Simulation summary

| crystal | functional | Sc-N distance to the leaving ligand in the reactant [Å] | total Wiberg-Mayer bond order to the leaving ligand | relaxed force constant of the bond that breaks [N/m] | Bader charge on the leaving ligand in the reactant [e] | electronic dissociation energy to unrelaxed fragments [kJ/mol] |
|---|---|---|---|---|---|---|
| the gas-phase reaction ScCl3(NH2Me) → ScCl3 + MeNH2 | PBE0-D3(BJ) | 2.234 | 0.42 | 116 | 0.11 | 181 |